Calculated properties

[r2SCAN meta-GGA] Ca2 La1 O6 Ru1 (No. 2): density of states effective mass for electrons = 2.9 m0, electron effective density of states (Nc) at room temperature = 1.2e+20 cm^-3, energy distance to the next-lowest conduction band with the same spin orientation = 0.06 eV, effective mass (holes) = 4.8 m0, valence-band density-of-states effective mass = 4.5 m0, effective density of states in the valence band at room temperature = 2.4e+20 cm^-3
[r2SCAN meta-GGA] Rh1 Ru2 (No. 8): density of states at the Fermi level = 0.85 per eV per atom